Within HSE06@PBE, cristobalite-type boron arsenate is found to have a calculated band gap of 6.4 eV.